Calculated properties

inverse spinel Cd₂SnO₄ (No. 74); DFT (PBEsol); energy difference ΔE with respect to the Pbam phase 18.37 meV atom⁻¹